TiAgZnAl (space group #216); OFR2; enthalpy of formation -0.08 eV atom⁻¹
Ge2BiSbTe5 (space group Cm); DFT-PBEsol; enthalpy of formation -0.08 eV atom⁻¹
VTaSi (space group P4/nmm), on the lattice of HfTaSi; optB88-vdW; average DOS within approximately ±0.2 eV of the Fermi level 0.990 states/eV per atom
Y3AgAl3Si2 (space group #189); PET-OMat-S (machine-learned potential); enthalpy of formation -0.63 eV atom⁻¹
Ga5AlP4As2 (space group #156); RS-DDH; calculated E_g 0.97 eV
Rb2NaInI4 (space group P2/m); PET-OMat-S (machine-learned potential); shear modulus (VRH average) 5.46 GPa; E_Hill 14.11 GPa; Hill-averaged Poisson ratio 0.292; v_L (polycrystal) 2.242 km s⁻¹; transverse acoustic velocity v_T in polycrystalline form 1.216 km s⁻¹; θ_D^el 112.8 K
SnSiC (space group #8); DFT-r2SCAN; mass density 5.238 g/cm3; mean nearest-neighbor separation 1.914 Å; unit cell dimension a 11.84 Å; unit-cell edge length b 3.340 Å; c lattice constant 5.557 Å; conventional unit cell angle β 113.6 °
Ta3NbPt (space group #8); r²SCAN+SOC; average DOS within approximately ±0.4 eV of the Fermi level 0.804 states/eV per atom